crystal  symmetry  method  result
Al₂Ba₃Si₃  Cmcm  r²SCAN  ε1 at 633 nm 12; optical dielectric constant (imaginary part, 633 nm) 17
PdCaAsO₆  P312  r²SCAN  magnetization 0.11 T; spin polarization P at the Fermi energy -100 %
Fe₂Se₃O₉  P6₃/m  r²SCAN + spin-orbit coupling  MAE per unit volume -0.22 MJ/m³; magnetic anisotropy energy (MAE) -0.14 meV per magnetic atom
CoFeGe₄  Cmmm  r²SCAN  K0 118 GPa